First-principles data

With DFT-r2SCAN, we obtain for an O atom (bonded to 4 In; 3.00 Å from the defect) at interstitial H (charge -1; as a hydroxyl; nearest metals In at 2.6 Å, In at 2.7 Å, In at 3.0 Å, In at 3.2 Å and In at 3.2 Å) in glassy In2O3 (remark: such values missed their lab check; a learned potential made the glass; it may ionize in a larger cell; metals trap two of the electrons, and in HSE06 such forms are almost never as stable as charge +1; includes a lasting rearrangement of the glass) a ¹⁷O quadrupole coupling C_Q (eQV_zz/h) of 2.75 MHz and an electric field gradient asymmetry parameter of 0.67.
Calculations on an O atom (bonded to 1 Ga and 2 Zn; 2.74 Å from the defect) at interstitial H (charge -1; as H on metal; nearest metals Zn at 1.7 Å, In at 2.0 Å, Zn at 2.5 Å, Ga at 3.1 Å and Zn at 3.1 Å) in amorphous In-Ga-Zn oxide (In:Ga:Zn = 1:1:2) with HSE06 on r2SCAN geometries (remark: such values missed their lab check; a learned potential made the glass; usually not the lowest form at this charge; the sign means little, as η is near 1) yield a ¹⁷O quadrupole coupling C_Q (eQV_zz/h) of 4.69 MHz.
With LAK on r2SCAN geometries, we obtain for an O atom (bonded to 1 In, 1 Ga and 1 Zn; 2.97 Å from the defect) at an O vacancy (charge 0; the missing O was bonded to 1 In and 2 Ga; nearest metals In at 1.6 Å, Ga at 1.6 Å, Ga at 2.5 Å, Ga at 3.3 Å and Ga at 3.6 Å) in amorphous InGaZnO4 of low density (4.75 g/cm³) (remark: such values missed their lab check; a learned potential made the glass; includes a lasting rearrangement of the glass) a ¹⁷O quadrupole coupling C_Q (eQV_zz/h) of 4.38 MHz.
With HSE06 on r2SCAN geometries, we obtain for an O atom (bonded to 1 In and 3 Zn; 3.19 Å from the defect) at an O vacancy (charge 0; the missing O was bonded to 1 In, 1 Ga and 2 Zn; nearest metals Ga at 1.6 Å, Zn at 1.7 Å, In at 2.4 Å, Zn at 2.6 Å and Zn at 3.3 Å) in amorphous indium gallium zinc oxide with an atomic ratio of In:Ga:Zn = 1:1:4 (remark: such values missed their lab check; a learned potential made the glass) a ¹⁷O quadrupole coupling C_Q (eQV_zz/h) of 3.05 MHz.
With DFT-r2SCAN, we obtain for an O atom (bonded to 1 Ga and 2 Zn; 3.12 Å from the defect) at interstitial H (charge -1; as H on metal; nearest metals Ga at 1.6 Å, Zn at 1.9 Å, Zn at 2.6 Å, Ga at 2.7 Å and Ga at 3.1 Å) in amorphous indium gallium zinc oxide with an atomic ratio of In:Ga:Zn = 1:3:6 (remark: such values missed their lab check; a learned potential made the glass; usually not the lowest form at this charge) a ¹⁷O quadrupole coupling C_Q (eQV_zz/h) of 5.19 MHz and an electric field gradient asymmetry parameter of 0.13.
With DFT-r2SCAN, we obtain for an O atom (bonded to 1 In, 2 Ga and 1 Zn; 3.54 Å from the defect) at interstitial H (charge -1; as a hydroxyl; nearest metals Ga at 2.4 Å, Ga at 2.4 Å, In at 2.6 Å, In at 2.6 Å and Ga at 3.0 Å) in amorphous indium gallium zinc oxide with an atomic ratio of In:Ga:Zn = 1:3:2 (remark: such values missed their lab check; a learned potential made the glass; it may ionize in a larger cell; metals trap two of the electrons, and in HSE06 such forms are almost never as stable as charge +1; the sign means little, as η is near 1) a ¹⁷O quadrupole coupling C_Q (eQV_zz/h) of 3.17 MHz and an electric field gradient asymmetry parameter of 0.91.
With HSE06 on r2SCAN geometries, we obtain for an O atom (bonded to 1 Ga and 2 Zn; to 1 In, 1 Ga and 2 Zn without the defect; 1.77 Å from the defect) at interstitial H (charge +1; as a hydroxyl; nearest metals Zn at 2.3 Å, Zn at 2.3 Å, In at 2.6 Å, Ga at 2.8 Å and In at 3.0 Å) in amorphous indium gallium zinc oxide with an atomic ratio of In:Ga:Zn = 2:1:1 (remark: such values missed their lab check; a learned potential made the glass) a ¹⁷O quadrupole coupling C_Q (eQV_zz/h) of 4.27 MHz.
Calculations on an O atom (bonded to 3 Ga at 1.83 to 2.08 Å) in amorphous GaZnO_x (Ga/Zn = 1/2) (melt-quench model no. 1, without defects) with r2SCAN with semicore states (remark: such values missed their lab check; a learned potential made the glass) yield a ¹⁷O quadrupole coupling C_Q (eQV_zz/h) of 5.35 MHz.
With HSE06 on r2SCAN geometries, we obtain for an O atom (bonded to 3 Ga; 3.16 Å from the defect) at an O vacancy holding two H (charge +2; as one H on metal and a hydroxyl; the missing O was bonded to 3 Ga; nearest metals Ga at 1.8 Å, Ga at 1.8 Å, Ga at 2.6 Å, Ga at 3.1 Å and Ga at 3.5 Å) in glassy Ga2O3 (remark: such values missed their lab check; a learned potential made the glass) a ¹⁷O quadrupole coupling C_Q (eQV_zz/h) of 6.97 MHz.
Calculations on an O atom (bonded to 2 In and 1 Zn; 3.79 Å from the defect) at interstitial H (charge -1; as a hydroxyl; nearest metals Zn at 2.4 Å, Zn at 2.5 Å, Zn at 2.5 Å, Ga at 2.7 Å and In at 2.8 Å) in amorphous In-Ga-Zn oxide (In:Ga:Zn = 5:1:6) with HSE06 on r2SCAN geometries (remark: such values missed their lab check; a learned potential made the glass; it may ionize in a larger cell; metals trap two of the electrons, and in HSE06 such forms are almost never as stable as charge +1; includes a lasting rearrangement of the glass) yield a ¹⁷O quadrupole coupling C_Q (eQV_zz/h) of 4.79 MHz.
Calculations on an O atom (bonded to 1 In and 3 Ga at 1.95 to 2.15 Å) in amorphous In-Ga oxide (In:Ga = 1:2) (defect-free, quenched sample 1) with HSE06 on r2SCAN geometries (remark: such values missed their lab check; a learned potential made the glass) yield a ¹⁷O quadrupole coupling C_Q (eQV_zz/h) of -1.62 MHz.
Calculations on an O atom (bonded to 2 In and 2 Zn; 3.23 Å from the defect) at interstitial H (charge +1; as a hydroxyl; nearest metals Zn at 2.5 Å, In at 2.6 Å, Zn at 2.6 Å, Zn at 2.6 Å and Zn at 2.6 Å) in amorphous In-Zn oxide (In:Zn = 1:3) with LAK on r2SCAN geometries (remark: such values missed their lab check; a learned potential made the glass) yield a ¹⁷O quadrupole coupling C_Q (eQV_zz/h) of 2.20 MHz.
Calculations on an O atom (bonded to 3 In; 3.92 Å from the defect) at interstitial H (charge -1; as H on metal; nearest metals In at 1.8 Å, Ga at 2.3 Å, Ga at 2.9 Å, In at 3.0 Å and Ga at 3.2 Å) in amorphous InGaO_x (In/Ga = 1/1) with LAK on r2SCAN geometries (remark: such values missed their lab check; a learned potential made the glass; usually not the lowest form at this charge) yield a ¹⁷O quadrupole coupling C_Q (eQV_zz/h) of 5.41 MHz.
With DFT-r2SCAN, we obtain for an O atom (bonded to 2 In and 1 Ga at 1.86 to 2.19 Å) in amorphous In-Ga-Zn oxide (In:Ga:Zn = 2:2:1) (defect-free, quenched sample 5) (remark: such values missed their lab check; a learned potential made the glass) a ¹⁷O quadrupole coupling C_Q (eQV_zz/h) of 4.72 MHz and an electric field gradient asymmetry parameter of 0.37.
With HSE06 on r2SCAN geometries, we obtain for an O atom (bonded to 3 In and 1 Ga; 2.84 Å from the defect) at an O vacancy holding one H (charge +1; as H on metal; the missing O was bonded to 2 In and 1 Ga; nearest metals In at 2.0 Å, In at 2.1 Å, Ga at 2.8 Å, In at 3.1 Å and Ga at 3.2 Å) in amorphous InGaO_x (In/Ga = 2/1) (remark: such values missed their lab check; a learned potential made the glass; includes a lasting rearrangement of the glass) a ¹⁷O quadrupole coupling C_Q (eQV_zz/h) of 2.45 MHz.
With DFT-r2SCAN, we obtain for an O atom (bonded to 2 Ga and 1 Zn; to 2 Ga and 2 Zn without the defect; 3.83 Å from the defect) at interstitial H (charge -1; as a hydroxyl; nearest metals Ga at 2.2 Å, Ga at 2.4 Å, Zn at 2.4 Å, Zn at 2.6 Å and Zn at 2.7 Å) in amorphous Ga-Zn oxide (Ga:Zn = 1:1) (remark: such values missed their lab check; a learned potential made the glass; metals trap two of the electrons, and in HSE06 such forms are almost never as stable as charge +1; includes a lasting rearrangement of the glass) a ¹⁷O quadrupole coupling C_Q (eQV_zz/h) of -3.77 MHz and an electric field gradient asymmetry parameter of 0.58.